BaMnWO6 (space group P312), neutral O vacancy, 27-atom cell, from the pure elements | HSE06 | E_f: 1.7 eV
Rh2PdSb (rhodium palladium antimonide) (space group I4/mmm), neutral vacant Sb site, 32-atom simulation cell, with respect to the elemental phases | PBEsol | E_f: 3.9 eV
InGaAl4As6 (space group Cm), neutral As vacancy (site 1 of 6), 36-atom cell, from the pure elements | r2SCAN | E_f: 4.2 eV
TaSiC2 (space group R3m), neutral Ta vacancy, 28-atom cell, from the pure elements | LAK (remark: doubtful: it includes the strain energy of another functional's geometry) | E_f: 2.8 eV
Hf3Co4Si4 (hafnium cobalt silicide) (space group Immm), neutral vacant Hf site (6-fold site), 33-atom simulation cell, with respect to the elemental phases | r2SCAN | E_f: 3.8 eV
Hf2Pt9Pd (space group P4/mmm), neutral C interstitial, 24-atom cell, from the pure elements | PET-OMat-S (machine-learned potential) | E_f: 1.4 eV
intermetallic Hf3ZrRh2 (space group P4/mmm), neutral antisite Zr on the Hf sublattice (13-fold site), 24-atom simulation cell, with respect to the elemental phases | vdW-DF3-opt1 (remark: doubtful: it includes the strain energy of another functional's geometry) | E_f: 0.0 eV
In4Se3S (space group P-3m1), neutral vacant S site, 48-atom simulation cell, with respect to the elemental phases | rVV10 | E_f: 2.4 eV
Sn2Hf3S3Se7 (space group P3m1), neutral vacant S site (site 2 of 3), 45-atom simulation cell, with respect to the elemental phases | r²SCAN+D3(BJ) | E_f: 4.6 eV
RuPbTeO6 (space group P312), neutral Li interstitial, 27-atom simulation cell, with respect to the elemental phases | HSE06 (remark: doubtful: it includes the strain energy of another functional's geometry) | E_f: -1.9 eV
Ga2In3As3Sb2 (space group I-4m2), neutral vacant In site (next to 4 As), 30-atom simulation cell, with respect to the elemental phases | PET-OMat-S (machine-learned potential) | E_f: 2.8 eV
intermetallic Zr5Ag (space group P4/mmm), neutral vacant Zr site (site 1 of 3), Ag-rich case, periodic cell with 24 atoms | LDA (remark: doubtful: it includes the strain energy of another functional's geometry) | E_f: 2.5 eV
CdPb3SeTe3 (space group Pmmm), neutral vacant Pb site (site 2 of 2), 32-atom simulation cell, with respect to the elemental phases | PBEsol (remark: doubtful) | E_f: 1.9 eV
K2AuSb (potassium gold antimonide) (space group Cmcm), neutral vacant Sb site, 32-atom simulation cell, with respect to the elemental phases | r2SCAN (remark: doubtful) | E_f: 2.9 eV
intermetallic Ti2Ir3Pt3 (space group Pmmm), neutral vacant Ti site, 32-atom simulation cell, with respect to the elemental phases | SOGGA (remark: doubtful: it includes the strain energy of another functional's geometry) | E_f: 5.1 eV
W3SnS7Se (space group P3m1), neutral F interstitial, 36-atom cell, from the pure elements | rev-vdW-DF2 (remark: doubtful: it includes the strain energy of another functional's geometry) | E_f: 1.0 eV
CaLa2SnN (calcium lanthanum tin nitride) (space group P4/mmm), neutral vacant Sn site, 30-atom simulation cell, with respect to the elemental phases | r2SCAN | E_f: 4.3 eV
In2Te (indium telluride) (space group P-3m1), neutral native In interstitial, In-rich case, periodic cell with 54 atoms | HSE06 (remark: doubtful: it includes the strain energy of another functional's geometry) | E_f: 1.2 eV
Ta3Nb5P8 (tantalum niobium phosphide) (space group Amm2), neutral vacant Ta site (site 1 of 2), 32-atom simulation cell, with respect to the elemental phases | WC (remark: doubtful: it includes the strain energy of another functional's geometry) | E_f: 4.6 eV
AlGa2P2As (space group P1), neutral vacant P site (site 4 of 4), 24-atom simulation cell, with respect to the elemental phases | SCAN (remark: doubtful: it includes the strain energy of another functional's geometry) | E_f: 3.6 eV
Al3Cu2NiZrSc2 (space group Amm2), neutral antisite Zr on the Cu sublattice, 36-atom simulation cell, with respect to the elemental phases | r2SCAN | E_f: 2.8 eV
CaHfAg2Sb4 (calcium hafnium silver antimonide) (space group P4mm), neutral native Sb interstitial, 32-atom simulation cell, with respect to the elemental phases | r²SCAN+D3(BJ)-ATM (remark: doubtful: it includes the strain energy of another functional's geometry) | E_f: 3.2 eV
GeSi3C3Sn (space group P3m1), neutral antisite Si on the Ge sublattice (site 1 of 2), 48-atom simulation cell, with respect to the elemental phases | HSE06 (remark: doubtful: it includes the strain energy of another functional's geometry) | E_f: -0.4 eV
NaNpCO5 (space group Pmn21), neutral O vacancy (site 3 of 4), 32-atom cell, from the pure elements | MS1 (remark: doubtful: it includes the strain energy of another functional's geometry) | E_f: 5.7 eV